Calculated properties

[PET-OMat-S (machine-learned potential)] trigonal BGa₃N₈Y₄ (P3m1): enthalpy of formation = -0.76 eV/atom
[RPA@r²SCAN] rhombohedral In₂S₂Se (R3̄m) (remark: doubtful: it includes the strain energy of another functional's geometry): enthalpy of formation = -0.72 eV/atom
[r2SCAN] rhombohedral C₄Cr₂Hf₃N (R3m) (remark: doubtful): enthalpy of formation = -0.78 eV/atom
[r²SCAN+rVV10] triclinic C₁₂H₄Br₄Se₂S₄ (P1̄): enthalpy of formation = 0.16 eV/atom